We ran HSE06 ΔSCF on r²SCAN geometries on the beryllium–nitrogen complex (Be_B–N_B) in h-boron nitride (at the measured lattice, charge -1, atom: N with 3 N at 1.42 to 1.50 Å, part of the defect) (remark: such values missed their lab check) and found that its N 1s core-level shift relative to the perfect crystal is 2.37 eV.